Simulation summary

Within r2SCAN, neutral interstitial Mg in hexagonal Mg₇Ga₄ (space group P6̄m2, No. 187) (33-atom host supercell) is found to have a density of states within about 0.4 eV of the Fermi energy of 0.296 states/eV per atom.
Within r2SCAN, Pb on the Al site in tetragonal TaIrAl₂ (space group P4/mmm, No. 123) (substitution level 1/16) is found to have a length of lattice vector a of 2.932 Å, a lattice constant c of 7.111 Å, an average distance from the impurity site to the 13 nearest atoms of 2.904 Å and a lattice volume change on a per-atom basis of 2.143 %.
Within HSE06, a neutral Se vacancy defect (next to 4 Pb and 2 Sn) in orthorhombic Pb₃SnSe₃Te (space group Amm2, No. 38) (32-atom host supercell) is found to have a calculated energy of the lowest unoccupied state relative to the highest occupied state of 0.000 eV.
A (11-20) film of CaLa2P (about 8 Å thick (on the ordered crystal's own axes)) was studied in LDA, where its density of states within about 0.2 eV of the Fermi energy equals 1.311 states/eV per atom.
rhombohedral Y₇CoI₁₂ (space group R3̄, No. 148) was studied in PBEsol, where its calculated energy of the lowest unoccupied state relative to the highest occupied state equals 0.093 eV.
Within HSE06, Rb2MgSnTe4 (space group I-42m) is found to have a directionally averaged hole effective mass (harmonic mean) of 0.716 m_e.
A neutral Ge vacancy (next to 10 Ni) in CoNi6Ge4 (space group P3m1) (33-atom cell, from the pure elements) was studied in r2SCAN, where its E_f equals 1.36 eV.
triclinic Cd₂SiGePAs₃ (space group P1, No. 1) was studied in PBEsol, where its directionally averaged hole effective mass (harmonic mean) equals 0.090 m_e, its G_VRH equals 32.61 GPa, its Hill-averaged Young's modulus equals 84.33 GPa, its highest zone-center phonon frequency of the computed cell equals 437.1 cm-1, its energy of mixing ΔE_mix (reference states: Cd₂Si₂PAs₃ and Cd₂Ge₂PAs₃, both in space group C2) equals -0.121 meV per atom and its Poisson's ratio (Voigt–Reuss–Hill average) equals 0.293.